Task: estimate the r2SCAN+rVV10 result for a free-standing (011) film of 8 cation layers cut from polar orthorhombic (Pca21) Hf0.5Zr0.5O2 (polar axis c, Hf and Zr in alternate planes, with 1 NH3 taken up on each face per 37 Å² cell) (remark: not checked against measurements; it may have no barrier to the lower form; only metastable).
Answer: mean metal–OH distance for OH bonded to 2 metal atoms at the negative polar face 2.21 angstrom and mean atoms-in-molecules (AIM) charge of OH shared by 2 cations on the negatively poled face -0.70 e

Q: What does r2SCAN+rVV10 give for a free-standing (100) film of 6 cation layers cut from monoclinic (P21/c) ZrO2 (with 1 H2O taken up on each face per 28 Å² cell) (remark: not checked against measurements)?
A: The mean surface M–(μ_2-OH) distance is 2.12 angstrom and the average Bader charge of surface OH bonded to 2 cations is -0.67 e.

Q: What does r2SCAN+rVV10 give for a Pca2_1 HfO2 (001) slab in vacuum (3 cation layers) (polar direction c, 26 Å² surface cell with 1 H⁺ attached to the negative face and 1 OH⁻ to the positive face) (remark: not checked against measurements)?
A: The mean metal–OH distance for OH bonded to 2 metal atoms at the negative polar face is 2.17 angstrom and the mean atoms-in-molecules (AIM) charge of OH shared by 2 cations on the negatively poled face is -0.67 e.